Computed values

A Si_{As} center (site 2 of 4) in Al3As6Ga2In [R3, rhombohedral] (site fraction 1/24) was studied in PET-OMAD-S (machine-learned potential), where its substitution energy E_sub equals 1.56 eV.
A B_{Be} center in AsBe2Ge2P3 [C2, monoclinic] (site fraction 1/8) was studied in SevenNet-l3i5 (machine-learned potential), where its substitution energy E_sub equals 0.58 eV.
A Ga_{Al} center in Al2Co3Si [P4/mmm, tetragonal] (site fraction 1/8) was studied in PBEsol, where its substitution energy E_sub equals 0.60 eV.
Within r²SCAN, a Cl_{Te} center in lanthanum copper oxytelluride [P4/nmm, tetragonal] (site fraction 1/8) is found to have a substitution energy E_sub of -0.40 eV.
Within SCAN+rVV10, a Co_{Fe} center in FeIrSi2Y [I-4m2, tetragonal] (site fraction 1/5) (remark: doubtful: it includes the strain energy of another functional's geometry) is found to have a substitution energy E_sub of -0.51 eV.
A Pb_{Mg} center in C2InMgTi4 [P-6m2, hexagonal] (site fraction 1/4) was studied in BEEF-vdW, where its substitution energy E_sub equals -1.06 eV.
A Br_{S} center (site 1 of 2) in PtS2SnTe2 [P3m1, trigonal] (site fraction 1/8) was studied in HSE06+D3(BJ), where its substitution energy E_sub equals 0.22 eV.
A Fe_{Ti} center (15-fold site) in hexagonal pentatitanium trisilicide (site fraction 1/20) was studied in PBEsol, where its substitution energy E_sub equals 1.53 eV.
A P_{Se} center (site 1 of 5) in Cd8Se5Te3 [Pm, monoclinic] (site fraction 1/10) was studied in PBEsol, where its substitution energy E_sub equals 1.83 eV.
Na substituting for Li in LiO [P42/mnm] (1 in 16) was studied in r²SCAN, where its substitution energy E_sub equals 1.02 eV.
Within SCAN+rVV10, a Hf_{Sc} center in PtRh2Sc [P4/mmm, tetragonal] (site fraction 1/8) (remark: doubtful: it includes the strain energy of another functional's geometry) is found to have a substitution energy E_sub of -0.63 eV.
Within HSE06, a Ge_{Al} center in AlHfRh4Zn2 [P4/mmm, tetragonal] (site fraction 1/4) is found to have a substitution energy E_sub of 0.76 eV.
Within PET-OMat-S (machine-learned potential), Pb substituting for Ga in CrPt6Ga [P4/mmm] (1 in 4) is found to have a substitution energy E_sub of 1.63 eV.
Within r²SCAN, a Si_{Ga} center in GaKSb4 [Pnma, orthorhombic] (site fraction 1/8) (remark: doubtful) is found to have a substitution energy E_sub of 0.96 eV.
Within vdW-DF-cx, a Pb_{Sn} center in AlGa5Sn [P4/mmm, tetragonal] (site fraction 1/4) (remark: doubtful: it includes the strain energy of another functional's geometry) is found to have a substitution energy E_sub of 0.21 eV.
Se substituting for S (site 1 of 3) in AgCu2PS4 [Pmn21] (1 in 16) was studied in r²SCAN, where its substitution energy E_sub equals 0.39 eV.
A Ge_{As} center (site 2 of 3) in As5In6P [R3, rhombohedral] (site fraction 1/20) was studied in r²SCAN+D3(BJ) (remark: doubtful), where its substitution energy E_sub equals 1.50 eV.
An O_{N} center (site 4 of 4) in N4NbTa7 [P3m1, trigonal] (site fraction 1/16) was studied in HSE06, where its substitution energy E_sub equals 0.02 eV.
Mo substituting for As in Cu3AsS4 [I-42m] (1 in 4) was studied in SevenNet-0 (machine-learned potential), where its substitution energy E_sub equals -1.47 eV.
An As_{Ge} center in CaGe2Pd5Y [P4/mmm, tetragonal] (site fraction 1/8) was studied in PBEsol, where its substitution energy E_sub equals -0.18 eV.
Within PBEsol, a Pt_{Co} center (next to 6 Fe and 2 Mn) in Co6Fe5Mn [C2/m, monoclinic] (site fraction 1/12) is found to have a substitution energy E_sub of 0.12 eV.
Within PBEsol, a S_{Se} center (3-fold site) in Co4InSe8 [I-4m2, tetragonal] (site fraction 1/16) is found to have a substitution energy E_sub of -0.13 eV.
Within r²SCAN+SOC, a Hf_{Ti} center in Sn2TiV5 [P-4m2, tetragonal] (site fraction 1/4) is found to have a substitution energy E_sub of 0.54 eV.
A Cl_{S} center (site 4 of 8) in NbS8Ta2W [P3m1, trigonal] (site fraction 1/32) was studied in r²SCAN+rVV10, where its substitution energy E_sub equals -0.81 eV.